Calculated properties

crystal & symmetry & functional & average volume per atom [Å³ per atom] \\
\hline
Cu2 Na2 Se4 U1 & C2/m & r2SCAN & 22.6 \\
Br6 Cu1 Rb1 Sc1 & P1 & r²SCAN+U+rVV10 & 31.4 \\